a freestanding (100)-oriented HfO2 thin film 6 cation layers thick, cut from the ferroelectric orthorhombic Pca2_1 phase (polar axis c, 1×2 cell, bare, doped with 1 Al for Hf and 1 interstitial H per 51 Å² cell, dopants in the second cation layer) was studied in one-shot HSE06 on r2SCAN+rVV10 orbitals and geometries (remark: not checked against measurements; includes a lasting rearrangement of the host), where its Al solution energy with α-Al2O3 and H2O as reactants and monoclinic HfO2 as product equals -0.301 eV per Al.